Ca₆Mg₂CN (space group P4/mmm)
functional: DFT (r2SCAN)
V/N: 26 A^3/atom

AuCl₃ (gold trichloride) (space group P2₁/c), (001) in-plane biaxial strain of +0.75%
functional: GW (G₀W₀@r2SCAN)
calculated bandgap energy: 3.2 eV

LiAgSr₂Te₂F₂ (space group P4̄m2)
functional: DFT (PBEsol)
ρ: 5.585 g cm⁻³
average nearest-neighbor distance: 2.652 Å
cell parameter a: 4.296 Å
cell length c: 9.394 Å
average Sr-site bond length (4 nearest neighbors): 2.508 Å

Ta₂TiO₆ (space group Cm)
functional: DFT (r2SCAN)
calculated Eg^dir: 0.397 eV

Mo₆AlSi (space group P4/mmm)
functional: DFT (PBEsol)
formation energy from the elements: 0.0 eV atom⁻¹

MgRhF₆ (space group P3̄)
functional: mBEEF
remark: doubtful: it includes the strain energy of another functional's geometry
total-energy difference E − E(ordered R3̄): 177.1 meV atom⁻¹

ScCu₇O₁₂ (space group Im3̄), (110) in-plane biaxial strain of -1.5%
functional: DFT (PBEsol)
V/N: 9 A^3/atom

Ba₂Zr₂N₅ (space group P4/mmm)
functional: DFT (PBEsol)
formation energy from the elements: -0.9 eV atom⁻¹